Simulation summary

HfNiRuZn [Pmmm] was studied in r²SCAN, where its mean Bader basin volume (Hf) equals 12.4 Å³, its mean Bader basin volume (Ni) equals 14.1 Å³, its mean Bader basin volume (Ru) equals 18.1 Å³ and its mean Bader basin volume (Zn) equals 12.5 Å³. Within r2SCAN+U, InAlCr₂O₆ [R3] is found to have a mean Bader basin volume (In) of 11.3 Å³, a mean Bader basin volume (Al) of 3.3 Å³, a mean Bader basin volume (Cr) of 7.8 Å³ and a mean Bader basin volume (O) of 11.8 Å³. Ba₃CaBi₂O₉ [Immm] was studied in r²SCAN, where its mean Bader basin volume (Ba) equals 23.9 Å³, its mean Bader basin volume (Ca) equals 10.7 Å³, its mean Bader basin volume (Bi) equals 12.1 Å³ and its mean Bader basin volume (O) equals 14.6 Å³. Within r2SCAN+rVV10, rubidium hexabromoantimonate(IV) [Fm3̄m] is found to have a mean Bader basin volume (Rb) of 29.3 Å³, a mean Bader basin volume (Sb) of 17.3 Å³ and a mean Bader basin volume (Br) of 37.1 Å³. K3MgBr5 [I4/mcm] was studied in r2SCAN+rVV10, where its mean Bader basin volume (K) equals 22.0 Å³, its mean Bader basin volume (Mg) equals 6.2 Å³ and its mean Bader basin volume (Br) equals 42.7 Å³. Sr₆MgW₄O₁₈ [P1] was studied in r2SCAN+U, where its mean Bader basin volume (Sr) equals 16.9 Å³, its mean Bader basin volume (Mg) equals 5.0 Å³, its mean Bader basin volume (W) equals 9.5 Å³ and its mean Bader basin volume (O) equals 15.0 Å³. Within r²SCAN, Zr2Ti5Co2Rh [P4/mbm] is found to have a mean Bader basin volume (Zr) of 18.8 Å³, a mean Bader basin volume (Ti) of 12.1 Å³, a mean Bader basin volume (Co) of 20.0 Å³ and a mean Bader basin volume (Rh) of 25.3 Å³. Within r²SCAN, Pb4O(PO4)2 [P21/c] is found to have a mean Bader basin volume (Pb) of 24.3 Å³, a mean Bader basin volume (P) of 2.8 Å³ and a mean Bader basin volume (O) of 15.3 Å³.